Relaxed structures from a DFT study of Bi on As's site at the As core of the Frank partial of vacancy type in GaAs (F-43m)

They can include metastable forms and reference structures, such as a clean host or a free molecule. Learned potentials proposed many of the starting structures, and made any amorphous part.

The defect in the dipole's cell (As307BiGa308), relaxed in r2SCAN:
616
Lattice="21.3215 -21.2769 -1.8854 20.0624 21.2769 1.9412 0 0 16.0337" pbc="T T T"
Ga 26.284 -11.035 0.034
As 26.292 -8.578 0.035
Ga 28.54 -7.614 0.012
As 33.069 -7.458 0.037
As 28.515 -5.205 0.025
As 14.888 -4.993 0.041
Ga 24.017 -4.543 0.042
Ga 30.559 -3.882 0.037
Ga 3.343 -2.947 0.025
As 24.114 -2.108 0.041
Ga 29.549 -1.697 0.037
Ga 19.605 -1.186 0.049
Ga 26.376 -1.222 0.025
As 3.444 -0.462 0.015
As 19.095 -18.347 0.093
Ga 21.481 -17.581 0.098
As 21.577 -15.118 0.075
Ga 23.933 -14.336 0.066
Ga 16.946 -14.109 0.078
As 23.966 -11.873 0.053
As 17.005 -11.644 0.07
Ga 19.351 -10.956 0.066
Ga 12.448 -10.441 0.058
As 19.388 -8.506 0.062
As 12.476 -7.996 0.052
Ga 21.708 -7.757 0.054
Ga 14.843 -7.426 0.051
Ga 7.906 -6.62 0.051
Ga 35.274 -6.267 0.056
As 21.718 -5.312 0.053
Ga 17.232 -4.357 0.056
As 7.966 -4.112 0.052
Ga 10.408 -3.85 0.077
As 35.279 -3.74 0.053
Ga 37.635 -2.856 0.058
As 17.299 -1.936 0.056
As 37.699 -0.36 0.052
Ga 8.08 0.376 0.065
Ga 13.118 -0.78 0.18
Bi 10.383 -1.088 0.664
As 12.506 1.579 0.815
Ga 9.444 7.587 1.802
As 14.089 7.644 1.927
As 9.523 10.041 1.883
Ga 11.682 11.333 1.919
Ga 29.682 -10.621 2.029
As 29.761 -8.158 2.038
Ga 25.154 -7.764 2.043
Ga 31.894 -6.788 2.046
As 25.157 -5.313 2.044
Ga 27.415 -4.384 2.029
As 31.89 -4.278 2.043
As 4.484 -3.833 2.029
Ga 6.856 -3.136 2.046
As 27.737 -1.953 2.033
Ga 23.006 -1.249 2.049
As 6.909 -0.6 2.042
As 34.059 -0.31 2.043
Ga 4.633 0.344 2.039
Ga 31.872 0.993 2.032
As 22.992 1.179 2.048
Ga 25.3 1.957 2.035
As 4.918 2.836 2.018
As 32.152 3.476 2.023
Ga 7.322 3.653 2.045
Ga 34.539 4.026 2.026
As 25.3 4.365 2.026
Ga 27.647 4.932 2.022
Ga 20.834 5.308 2.029
As 7.328 6.215 1.953
As 34.651 6.511 2.013
As 27.724 7.366 2.007
As 20.851 7.747 1.997
Ga 30.105 7.863 2.009
Ga 23.168 8.493 1.999
Ga 16.335 8.575 1.969
As 30.13 10.322 2
As 23.2 10.94 1.985
As 16.307 11.017 1.953
Ga 25.547 11.625 1.991
Ga 18.612 11.862 1.967
As 25.587 14.083 1.983
As 18.637 14.317 1.957
Ga 20.977 15.105 1.967
As 21.037 17.564 1.958
As 22.661 -18.407 2.111
Ga 17.931 -17.496 2.097
As 25.105 -15.14 2.079
As 18.059 -15.017 2.083
Ga 20.42 -14.282 2.081
Ga 27.443 -14.273 2.057
As 20.48 -11.818 2.07
As 27.466 -11.775 2.05
As 13.552 -11.344 2.074
Ga 22.815 -11.045 2.06
Ga 15.906 -10.729 2.076
As 22.846 -8.587 2.056
As 15.936 -8.28 2.079
As 8.983 -7.572 2.062
Ga 18.282 -7.634 2.069
Ga 11.377 -7.13 2.071
As 18.312 -5.197 2.076
As 11.442 -4.703 2.096
Ga 20.623 -4.459 2.062
Ga 13.819 -4.2 2.076
Ga 34.054 -2.94 2.05
As 20.701 -2.021 2.066
Ga 16.286 -1.123 2.113
Ga 38.942 0.449 2.054
As 16.265 1.28 2.084
Ga 18.53 2.089 2.054
As 18.545 4.517 2.054
As 13.967 -1.804 2.165
Ga 13.976 5.255 2.156
As 11.549 4.763 2.563
As 12.746 1.542 3.325
As 10.32 -1.232 3.477
As 10.833 6.899 3.669
Ga 12.896 8.276 3.912
As 12.891 10.708 3.928
As 15.15 14.244 3.946
Ga 28.515 -7.579 4.034
As 33.077 -7.476 4.046
As 28.502 -5.18 4.041
Ga 30.559 -3.879 4.046
Ga 10.279 -3.656 4.012
Ga 3.348 -2.954 4.038
Ga 29.55 -1.695 4.024
Ga 26.377 -1.227 4.046
Ga 12.693 -0.794 4.022
As 3.44 -0.471 4.046
Ga 8.209 0.104 4.034
Ga 1.12 0.397 4.024
As 30.532 0.504 4.041
Ga 35.352 0.509 4.039
As 26.399 1.154 4.048
Ga 21.857 2.021 4.05
Ga 15.054 2.111 4.016
As 8.523 2.614 4.032
As 35.61 3.041 4.035
Ga 3.729 3.659 4.014
As 28.733 4.124 4.046
As 21.914 4.454 4.042
Ga 31.122 4.481 4.04
Ga 24.221 5.197 4.046
As 31.211 6.939 4.02
Ga 33.578 7.474 4.022
As 24.271 7.627 4.005
As 17.44 7.778 3.992
Ga 26.611 8.28 3.99
Ga 19.737 8.587 4.003
As 26.643 10.713 3.99
As 19.751 11.034 3.978
Ga 29.018 11.247 4.002
Ga 15.132 11.766 3.957
Ga 22.077 11.801 3.987
As 22.12 14.255 3.974
Ga 24.472 14.976 3.989
Ga 17.468 15.126 3.959
As 17.501 17.595 3.951
Ga 19.869 18.4 3.96
As 19.958 20.878 3.952
As 19.096 -18.348 4.106
Ga 21.483 -17.585 4.115
As 21.574 -15.121 4.09
Ga 23.928 -14.338 4.084
Ga 16.944 -14.114 4.086
As 23.958 -11.874 4.069
As 17.005 -11.649 4.079
Ga 19.35 -10.957 4.075
Ga 26.27 -11.031 4.054
Ga 12.451 -10.423 4.083
As 26.283 -8.573 4.052
As 19.389 -8.507 4.073
As 12.477 -7.983 4.089
Ga 21.709 -7.759 4.062
Ga 14.834 -7.395 4.099
Ga 7.865 -6.623 4.06
Ga 35.276 -6.271 4.061
As 21.722 -5.313 4.065
As 14.871 -4.961 4.131
Ga 24.02 -4.544 4.052
Ga 17.216 -4.347 4.092
As 7.899 -4.149 4.053
As 35.279 -3.743 4.052
Ga 37.635 -2.855 4.065
As 24.115 -2.11 4.056
As 17.319 -1.93 4.136
Ga 19.611 -1.172 4.088
As 37.698 -0.359 4.056
As 19.558 1.259 4.093
As 15.176 4.502 4.097
Ga 17.436 5.347 4.054
Ga 10.987 3.092 4.252
Ga 28.612 1.833 4.803
Ga 9.553 7.316 5.814
As 9.6 9.869 5.841
As 7.343 6.143 5.907
As 13.993 7.516 5.942
Ga 11.686 11.303 5.933
As 27.487 -11.802 6.039
Ga 29.715 -10.669 5.963
As 29.776 -8.19 6.007
Ga 31.895 -6.789 6.043
Ga 27.414 -4.374 6.049
As 31.893 -4.276 6.049
As 4.495 -3.833 6.04
As 27.752 -1.947 6.048
Ga 4.737 0.315 6.021
Ga 31.932 0.873 6.042
Ga 25.221 1.918 6.04
As 4.953 2.813 6.003
As 32.149 3.413 6.033
Ga 7.374 3.587 6.036
Ga 34.523 4.017 6.037
As 25.34 4.347 6.032
Ga 27.669 5.068 6.028
Ga 20.804 5.292 6.048
As 34.648 6.503 6.029
As 27.709 7.464 6.015
As 20.857 7.735 6.003
Ga 30.105 7.887 6.018
Ga 16.247 8.512 5.986
Ga 23.168 8.486 6.008
As 30.137 10.338 6.012
As 23.191 10.927 5.993
As 16.284 10.974 5.966
Ga 25.535 11.595 6
Ga 18.593 11.842 5.979
As 25.567 14.046 5.989
As 18.628 14.303 5.967
Ga 20.971 15.097 5.977
As 21.038 17.558 5.966
As 22.689 -18.409 6.115
Ga 17.928 -17.496 6.106
As 25.134 -15.151 6.077
As 18.056 -15.016 6.093
Ga 20.416 -14.281 6.09
Ga 27.49 -14.31 6.052
As 20.478 -11.818 6.08
As 13.547 -11.335 6.093
Ga 22.811 -11.042 6.072
Ga 15.905 -10.739 6.086
As 22.844 -8.584 6.067
As 15.939 -8.297 6.09
Ga 25.15 -7.757 6.055
As 8.98 -7.551 6.062
Ga 18.28 -7.639 6.082
Ga 11.352 -6.999 6.056
As 25.157 -5.307 6.057
As 18.31 -5.206 6.091
As 11.356 -4.552 6.051
Ga 20.618 -4.466 6.072
Ga 13.706 -3.968 6.08
Ga 6.875 -3.134 6.074
Ga 34.072 -2.957 6.058
As 20.699 -2.032 6.09
As 13.73 -1.512 6.139
Ga 22.999 -1.257 6.066
Ga 16.112 -1.046 6.073
As 7.034 -0.622 6.086
As 34.121 -0.341 6.053
Ga 38.936 0.448 6.069
As 22.943 1.17 6.051
As 16.035 1.362 6.133
Ga 18.372 2.102 6.08
As 18.504 4.529 6.077
Ga 13.887 5.067 6.081
As 12.108 3.415 6.368
As 10.373 -1.141 7.318
Ga 28.611 1.836 7.275
As 10.716 6.824 7.857
Ga 12.824 8.186 7.943
As 12.876 10.65 7.941
Ga 26.286 -11.036 8.045
As 26.294 -8.579 8.05
Ga 28.541 -7.613 8.026
As 28.517 -5.204 8.04
Ga 10.28 -3.467 8.023
Ga 3.36 -2.95 8.043
Ga 26.379 -1.22 8.046
As 3.504 -0.467 8.04
Ga 1.166 0.393 8.024
As 30.529 0.505 8.04
As 26.398 1.16 8.035
As 35.609 3.039 8.043
Ga 3.771 3.646 8.009
As 28.731 4.129 8.016
As 21.92 4.452 8.044
Ga 31.12 4.484 8.022
Ga 24.224 5.198 8.019
As 31.209 6.941 8.021
Ga 33.573 7.482 8.032
As 24.271 7.628 8.017
As 17.447 7.779 7.987
Ga 26.61 8.286 8.036
Ga 19.74 8.586 7.996
As 26.645 10.719 8.014
As 19.752 11.033 7.984
Ga 29.018 11.268 8.01
Ga 15.11 11.749 7.962
Ga 22.077 11.801 7.994
As 15.142 14.235 7.956
As 22.12 14.254 7.982
Ga 24.472 14.977 7.99
Ga 17.463 15.122 7.967
As 17.499 17.593 7.959
Ga 19.871 18.398 7.969
As 19.958 20.876 7.972
As 19.101 -18.349 8.108
Ga 21.488 -17.587 8.11
As 21.581 -15.123 8.089
Ga 23.938 -14.341 8.077
Ga 16.945 -14.108 8.097
As 23.97 -11.877 8.067
As 17.006 -11.645 8.091
Ga 19.351 -10.956 8.085
Ga 12.427 -10.377 8.083
As 19.391 -8.508 8.083
As 12.438 -7.918 8.08
Ga 21.709 -7.757 8.073
As 33.073 -7.465 8.054
Ga 14.807 -7.369 8.065
Ga 7.876 -6.604 8.063
Ga 35.276 -6.27 8.073
As 21.722 -5.313 8.074
As 14.829 -4.935 8.056
Ga 24.018 -4.542 8.062
Ga 17.178 -4.324 8.075
As 7.935 -4.144 8.06
Ga 30.561 -3.882 8.053
As 35.281 -3.743 8.071
Ga 37.638 -2.858 8.077
As 24.121 -2.108 8.065
As 17.222 -1.905 8.081
Ga 29.552 -1.698 8.051
Ga 19.542 -1.174 8.073
As 37.697 -0.362 8.075
Ga 8.433 0.137 8.076
Ga 35.351 0.508 8.067
As 19.562 1.257 8.05
Ga 21.86 2.017 8.055
As 8.584 2.804 8.064
As 15.105 4.517 8.125
Ga 17.378 5.349 8.083
Ga 12.543 -0.603 8.215
Ga 14.927 2.114 8.24
Ga 10.712 4.287 8.17
As 12.589 1.764 8.938
Ga 9.473 7.559 9.803
As 14.092 7.646 9.949
As 9.535 10.02 9.895
Ga 11.687 11.323 9.934
Ga 27.448 -14.276 10.048
Ga 29.685 -10.622 10.03
As 29.762 -8.16 10.049
Ga 27.418 -4.384 10.045
Ga 6.878 -3.143 10.048
As 7.083 -0.638 10.049
Ga 4.777 0.319 10.042
Ga 31.87 0.994 10.049
Ga 25.295 1.958 10.049
As 4.966 2.822 10.032
As 32.151 3.477 10.041
Ga 7.383 3.617 10.04
Ga 34.537 4.025 10.045
As 25.298 4.365 10.043
Ga 27.643 4.936 10.039
Ga 20.821 5.307 10.046
As 7.353 6.192 9.961
As 34.651 6.51 10.036
As 27.724 7.37 10.024
As 20.846 7.745 10.013
Ga 30.103 7.876 10.025
Ga 23.159 8.489 10.016
Ga 16.334 8.579 9.985
As 30.124 10.333 10.016
As 23.192 10.931 10.001
As 16.309 11.02 9.972
Ga 25.531 11.622 10.006
Ga 18.614 11.865 9.985
As 25.573 14.067 9.996
As 18.64 14.32 9.975
Ga 20.981 15.107 9.984
As 21.048 17.565 9.974
As 22.67 -18.409 10.121
Ga 17.932 -17.498 10.11
As 25.111 -15.146 10.086
As 18.062 -15.02 10.097
Ga 20.423 -14.284 10.094
As 20.484 -11.822 10.084
As 27.469 -11.777 10.058
As 13.544 -11.324 10.078
Ga 22.818 -11.048 10.073
Ga 15.899 -10.715 10.084
As 22.85 -8.59 10.07
As 15.924 -8.264 10.076
Ga 25.157 -7.766 10.057
As 8.965 -7.553 10.071
Ga 18.271 -7.626 10.077
Ga 11.317 -6.947 10.071
Ga 31.895 -6.789 10.059
As 25.161 -5.315 10.059
As 18.297 -5.189 10.073
As 11.319 -4.488 10.071
Ga 20.609 -4.456 10.071
As 31.891 -4.279 10.059
Ga 13.714 -4.099 10.072
As 4.496 -3.832 10.051
Ga 34.054 -2.941 10.066
As 20.684 -2.019 10.066
As 27.742 -1.954 10.05
As 13.737 -1.705 10.093
Ga 22.993 -1.247 10.061
Ga 16.093 -1.082 10.094
As 34.055 -0.312 10.06
Ga 38.954 0.447 10.068
As 22.988 1.18 10.059
As 16.257 1.311 10.101
Ga 18.518 2.095 10.076
As 18.534 4.524 10.064
Ga 13.982 5.253 10.154
As 11.564 4.741 10.577
As 12.737 1.502 11.432
As 10.842 6.882 11.691
Ga 12.892 8.268 11.929
As 12.893 10.702 11.949
Ga 28.517 -7.58 12.046
Ga 29.549 -1.696 12.038
As 3.489 -0.47 12.032
Ga 1.153 0.394 12.024
Ga 15.034 2.102 12.03
As 35.612 3.038 12.049
Ga 3.739 3.651 12.008
As 31.209 6.944 12.035
Ga 33.573 7.489 12.034
As 24.27 7.628 12.021
As 17.437 7.774 12.01
Ga 26.61 8.287 12.006
Ga 19.733 8.585 12.018
As 26.642 10.72 12.005
As 19.749 11.032 11.996
Ga 29.016 11.268 12.017
Ga 15.132 11.764 11.975
Ga 22.076 11.801 12.002
As 15.152 14.242 11.966
As 22.122 14.254 11.992
Ga 24.475 14.977 12
Ga 17.471 15.126 11.977
As 17.508 17.595 11.969
Ga 19.88 18.398 11.977
As 19.976 20.875 11.964
As 19.096 -18.348 12.12
Ga 21.483 -17.584 12.123
As 21.575 -15.121 12.102
Ga 23.929 -14.338 12.09
Ga 16.945 -14.113 12.096
As 23.96 -11.874 12.081
As 17.005 -11.648 12.083
Ga 19.351 -10.957 12.085
Ga 26.272 -11.033 12.063
Ga 12.442 -10.389 12.075
As 26.285 -8.575 12.066
As 19.388 -8.507 12.076
As 12.455 -7.934 12.053
Ga 21.71 -7.76 12.072
As 33.075 -7.472 12.063
Ga 14.822 -7.379 12.09
Ga 7.867 -6.607 12.071
Ga 35.276 -6.269 12.077
As 21.721 -5.315 12.069
As 28.504 -5.182 12.057
As 14.848 -4.944 12.086
Ga 24.02 -4.545 12.063
Ga 17.199 -4.342 12.083
As 7.91 -4.141 12.068
Ga 30.56 -3.878 12.062
As 35.28 -3.742 12.068
Ga 10.261 -3.51 12.117
Ga 3.364 -2.953 12.053
Ga 37.637 -2.856 12.08
As 24.114 -2.111 12.061
As 17.265 -1.923 12.072
Ga 19.574 -1.176 12.072
Ga 26.377 -1.227 12.059
Ga 12.542 -0.814 12.057
As 37.7 -0.36 12.066
Ga 8.353 0.061 12.073
As 30.531 0.504 12.058
Ga 35.353 0.508 12.051
As 26.399 1.154 12.062
As 19.567 1.255 12.1
Ga 21.864 2.019 12.066
As 8.542 2.602 12.063
As 28.734 4.125 12.062
As 15.167 4.495 12.114
As 21.909 4.453 12.058
Ga 31.122 4.485 12.056
Ga 24.217 5.198 12.063
Ga 17.427 5.341 12.068
Ga 11.004 3.078 12.287
Ga 28.612 1.835 12.817
As 10.317 -1.209 12.888
Ga 9.54 7.337 13.798
As 7.331 6.164 13.915
As 9.592 9.883 13.853
Ga 11.682 11.309 13.946
Ga 29.709 -10.661 13.977
As 29.773 -8.185 14.024
As 11.407 -4.619 14.046
Ga 4.696 0.33 14.05
As 4.931 2.824 14.018
As 32.15 3.414 14.047
Ga 7.34 3.619 14.005
Ga 34.524 4.017 14.049
As 25.342 4.348 14.047
Ga 27.673 5.07 14.044
As 34.649 6.504 14.035
As 13.993 7.52 13.971
As 27.711 7.469 14.03
As 20.854 7.731 14.019
Ga 30.108 7.892 14.034
Ga 16.251 8.509 14.005
Ga 23.168 8.486 14.023
As 30.134 10.347 14.023
As 23.191 10.927 14.009
As 16.285 10.972 13.987
Ga 25.536 11.6 14.014
Ga 18.594 11.84 13.997
As 25.57 14.051 14.008
As 18.632 14.303 13.986
Ga 20.975 15.098 13.994
As 21.049 17.559 13.988
As 22.671 -18.406 14.131
Ga 17.928 -17.494 14.12
As 25.122 -15.14 14.092
As 18.056 -15.014 14.106
Ga 20.417 -14.28 14.104
Ga 27.477 -14.299 14.064
As 20.477 -11.816 14.093
As 27.482 -11.795 14.056
As 13.548 -11.338 14.078
Ga 22.811 -11.043 14.085
Ga 15.908 -10.744 14.089
As 22.843 -8.584 14.081
As 15.94 -8.302 14.078
Ga 25.151 -7.759 14.07
As 8.988 -7.55 14.075
Ga 18.284 -7.644 14.085
Ga 11.38 -7.069 14.084
Ga 31.893 -6.785 14.059
As 25.155 -5.309 14.071
As 18.313 -5.21 14.078
Ga 20.623 -4.47 14.076
Ga 27.413 -4.377 14.064
As 31.892 -4.273 14.066
Ga 13.77 -4.058 14.107
As 4.504 -3.828 14.07
Ga 6.887 -3.12 14.076
Ga 34.071 -2.955 14.074
As 20.695 -2.035 14.071
As 27.75 -1.949 14.062
As 13.824 -1.602 14.061
Ga 22.999 -1.259 14.067
Ga 16.2 -1.085 14.088
As 6.992 -0.596 14.076
As 34.122 -0.341 14.067
Ga 38.937 0.448 14.074
Ga 31.932 0.873 14.057
As 22.95 1.168 14.066
As 16.069 1.328 14.116
Ga 25.227 1.918 14.057
Ga 18.408 2.09 14.093
As 18.497 4.519 14.094
Ga 13.904 5.074 14.101
Ga 20.804 5.288 14.066
As 12.085 3.479 14.435
Ga 28.613 1.834 15.29
As 10.674 6.895 15.869
Ga 1.123 0.398 16.034
Ga 3.746 3.662 16.021
As 28.733 4.129 16.031
Ga 31.123 4.481 16.037
Ga 24.231 5.199 16.034
As 31.21 6.94 16.035
Ga 33.577 7.478 16.035
As 24.274 7.631 16.032
As 17.433 7.748 16.006
Ga 12.822 8.202 15.963
Ga 19.734 8.569 16.014
As 12.87 10.661 15.958
As 26.648 10.723 16.03
As 19.748 11.021 16.002
Ga 29.025 11.261 16.03
Ga 15.109 11.751 15.979
Ga 22.076 11.796 16.01
As 15.141 14.237 15.972
As 22.122 14.252 16.002
Ga 24.476 14.981 16.004
Ga 17.462 15.122 15.983
As 17.498 17.593 15.975
Ga 19.869 18.399 15.982
As 19.959 20.876 15.967
As 30.531 0.504 16.056
Ga 35.352 0.509 16.081
As 19.581 1.247 16.069
As 26.4 1.159 16.053
Ga 21.877 2.017 16.074
As 8.51 2.909 16.075
As 35.61 3.04 16.056
As 21.926 4.452 16.06
Ga 17.373 5.306 16.112
Ga 26.616 8.286 16.052
Ga 14.986 2.034 16.204
Ga 10.697 4.418 16.203
As 15.068 4.464 16.162
